{"formula": "H interstitial near the o-Hf₀.₅Zr₀.₅O₂(100)/a-SiO₂ interface", "case": "4.1 Å into the orthorhombic Hf0.5Zr0.5O2 from interface 1, bonded to 1 O at charge +1, bonded to 1 Hf + 1 Zr at charge -1", "xc": "HISS", "remark": "one site in one model; shallow levels aren't counted", "lowest-formation-energy charge state at the VBM of orthorhombic Hf₀.₅Zr₀.₅O₂ [e]": 1, "stable charge state with the Fermi level at the CBM of orthorhombic Hf₀.₅Zr₀.₅O₂ [e]": -1}